{"compound": "Rb2MgCdF6", "space_group": "Fm-3m", "system": "-1% biaxial strain in the (001) plane", "method": "PBEsol+D3", "remark": "doubtful", "hole effective mass mh* harmonically averaged over directions [m0]": 2.748}
{"compound": "CsLaS2", "space_group": "R-3m", "method": "TASK", "remark": "doubtful", "hole effective mass mh* harmonically averaged over directions [m0]": 1.197}
{"compound": "tetragonal lead zirconium oxide (PbZrO3)", "space_group": "P4mm, no. 99", "system": "on the lattice of PbSnO3", "method": "rSCAN", "hole effective mass mh* harmonically averaged over directions [m0]": 0.542}
{"compound": "tetragonal Al1 Ga1 Li2 Se4", "space_group": "I-4, no. 82", "method": "PBEsol+SOC", "hole effective mass mh* harmonically averaged over directions [m0]": 0.472}
{"compound": "tetragonal ordered Ga0.2Al0.8As", "space_group": "I-4m2, no. 119", "method": "vdW-DF", "hole effective mass mh* harmonically averaged over directions [m0]": 0.227}
{"compound": "monoclinic Bi1 Lu1 O6 Sr2", "space_group": "C2/m, no. 12", "method": "HLE16", "remark": "doubtful", "hole effective mass mh* harmonically averaged over directions [m0]": 2.768}
{"compound": "trigonal Ga3 Ge2 O14 Sr3 Ta1", "space_group": "P321, no. 150", "method": "SCAN", "remark": "doubtful", "hole effective mass mh* harmonically averaged over directions [m0]": 3.304}
{"compound": "trigonal ordered Mg0.25Zn0.75Se", "space_group": "P3m1, no. 156", "system": "on the lattice of MgZn3S4", "method": "r²SCAN+D4", "hole effective mass mh* harmonically averaged over directions [m0]": 0.401}